We ran r2SCAN meta-GGA on an ordered alloy with Ge substituting for 1 of 32 Si atoms in silicon (space group Fd-3m, cubic) (Si31Ge (I-43m), uncharged cell, stretched in the [111] direction with all other strains free to relax) and found that its true stress in tension at 15% strain is 20.4 GPa, its true stress in tension at 17.5% strain is 21.1 GPa, its true stress in tension at 20% strain is 21.1 GPa and its true stress in tension at 22.5% strain is 20.2 GPa.
When the initial uptake of triethylaluminium after the inhibitor aniline (100 Pa; a layer with a one-molecule gap in each cell wherever it stays) on bare Mo(110) versus amorphous SiO2 with 4.1 OH per nm² (precursor at 10 Pa) is calculated with transition-state theory on r²SCAN+rVV10 (no better than guessing on published processes) (remark: this method missed its lab check on sticking probabilities; first steps on ideal surfaces, not a film's selectivity; one patch of a glass that a learned potential made; the limits are for a further step that takes 1 s or no time; the slab has a lower form; this approach missed its lab check on selectivity; uptake on Mo(110) may be too high), the lower bound on the base-10 logarithm of the uptake rate on Mo(110) relative to SiO2 at 350 °C is -1.5 and the upper bound on log10 of the uptake-rate ratio, Mo(110) to SiO2, at 350 °C is 0.0.